Calculated properties

| Formula | System | Functional | Remark | Result |
|---|---|---|---|---|
| TiNi on diamond(111) | - | r²SCAN with HSE06 band edges | this method failed its lab check | electron Schottky barrier 3.91 eV; hole Schottky barrier 1.39 eV |
| PdSn4 on 3C-SiC(001) | - | r²SCAN with HSE06 band edges | this method failed its lab check | electron Schottky barrier 0.60 eV; hole Schottky barrier 1.62 eV |
| P_Ge at the Al(001)/Ge(001) interface | 1.55×10¹⁴ per cm² | DFT-HSE06 | an idealized interface; the same calculation in r2SCAN failed its lab check | n-type Schottky barrier height 0.37 eV; valence-band Schottky barrier 0.38 eV |
| In(101) deposited on corundum-structured In₂O₃(0001) | - | r²SCAN+rVV10 with HSE06 band edges | - | electron Schottky barrier -0.60 eV |
| TiAl deposited on BP(110) | - | r²SCAN with HSE06 band edges | this method failed a lab check: a barrier's change between two contacts on one III–V crystal; this method failed a lab check: a barrier's change between two nitrides or other such compounds on Si or Ge | electron Schottky barrier 0.86 eV; hole Schottky barrier 1.09 eV |
| NiSb deposited on CdTe(001) | - | r²SCAN with HSE06 band edges | this method failed a lab check: a barrier's change between two contacts on one III–V crystal; this method failed a lab check: a barrier's change between two nitrides or other such compounds on Si or Ge | electron Schottky barrier 0.75 eV; hole Schottky barrier 0.49 eV |
| Cd(0001) deposited on LaAlO₃(101̄4) | - | r²SCAN+rVV10 with HSE06 band edges | - | electron Schottky barrier 1.04 eV |
| Lu deposited on H-terminated diamond(111) | - | r²SCAN with HSE06 band edges | this method failed its lab check | electron Schottky barrier 4.06 eV; hole Schottky barrier 1.24 eV |
| Zr3Au on GaP(110) | - | r²SCAN with HSE06 band edges | this method failed its lab check | electron Schottky barrier 1.21 eV; hole Schottky barrier 1.03 eV |
| P in place of Si at the interface of TiC(111) on 4H-SiC(0001) | 3.05×10¹⁴ per cm² | DFT-r2SCAN | the cell has a built-in field; a lone dopant may differ; an idealized interface; this method failed its lab check on Si and Ge | n-type Schottky barrier height 0.72 eV; valence-band Schottky barrier 1.88 eV |
| TiSi on Si(001), with segregated Al | - | r²SCAN with HSE06 band edges | this method failed its lab check | electron Schottky barrier 0.54 eV; hole Schottky barrier 0.58 eV |
| rhombohedral KBrO₃(112̄0) covered by orthorhombic VB(111) | - | r²SCAN+rVV10 with HSE06 band edges | this method failed a lab check: a barrier's change between two metals on one substrate | electron Schottky barrier 1.70 eV; hole Schottky barrier 3.08 eV |
| ML WSe₂ with an a-Ta₀.₉Be₀.₁O₂.₀₁N₀.₂₂ overlayer | - | r²SCAN with hybrid band edges | a learned potential made the glass; this method failed its lab check | ΔEc (Ta₀.₉Be₀.₁O₂.₀₁N₀.₂₂ relative to WSe₂) 0.131 eV; ΔEv (hole barrier) 2.779 eV |
| Hf₃Si₂ deposited on Si(111), with Al segregated at the interface | - | r²SCAN with HSE06 band edges | this method failed its lab check | electron Schottky barrier 0.40 eV; hole Schottky barrier 0.72 eV |
| RhPb deposited on GaN(0001) | - | r²SCAN with HSE06 band edges | this method failed its lab check | electron Schottky barrier 0.56 eV; hole Schottky barrier 2.59 eV |
| In(101)–ML ZrS₃ interface | - | r²SCAN+rVV10 with HSE06 band edges | this method failed a lab check: a barrier's change between two contacts, against spectra | electron Schottky barrier 0.049 eV; hole Schottky barrier 1.975 eV |